Calculated properties

Q: What does DD-RSH-CAM give for vanadyl phosphate (VPO5) in P4/nmm, #129?
A: The strong-absorption onset (α = 10 μm⁻¹) is 5.257 eV, the reflectance at 589 nm is 9.986 %, the index of refraction n for 589 nm light is 1.924, the optical extinction coefficient at a wavelength of 589 nm is 0.000, the index of refraction n for 193 nm light is 1.866 and the optical extinction coefficient at a wavelength of 193 nm is 0.578.

Task: estimate the HSE result for Cs2SnH5F in I4mm, #107.
Answer: strong-absorption onset (α = 10 μm⁻¹) 5.414 eV, reflectance at 589 nm 7.048 %, index of refraction n for 589 nm light 1.723, optical extinction coefficient at a wavelength of 589 nm 0.000, index of refraction n for 193 nm light 2.120 and optical extinction coefficient at a wavelength of 193 nm 0.475

Q: What does r²SCAN+rVV10 give for SnAsS3 in C2/m, #12?
A: The strong-absorption onset (α = 10 μm⁻¹) is 2.054 eV, the reflectance at 589 nm is 37.98 %, the index of refraction n for 589 nm light is 4.129 and the optical extinction coefficient at a wavelength of 193 nm is 1.777.

Q: What does B3PW91 give for ScB3N4 in Amm2, #38 (Ima2 order)?
A: The strong-absorption onset (α = 10 μm⁻¹) is 2.245 eV, the reflectance at 589 nm is 23.45 %, the index of refraction n for 589 nm light is 2.874, the optical extinction coefficient at a wavelength of 589 nm is 0.093 and the index of refraction n for 193 nm light is 2.551.